Calculated properties

With r²SCAN, we obtain for O-site N (4-fold site) in ZnVO$_3$ (space group #63) (1 of 18 replaced) a M$_{tot}$ per cell of 5 μB and a largest on-site spin moment of 0.792 μB.